Calculated properties

Crystal  Symmetry  Case  Functional  Conduction band minimum below the vacuum level [eV]
SrAu2SiSe4  I222  (010) surface, 19.3 Å film  DFT-PBEsol  4.10
BaZrP2  R-3m  (11-20) surface, 3.9 Å film  DFT (r2SCAN)  2.63
Ti2Se3(10-11) surface  R-3c  5.2 Å thick film  HSEsol  4.49
MgCdSSe  Pmc21  (010) surface, 7.2 Å film  DFT (r2SCAN)  3.93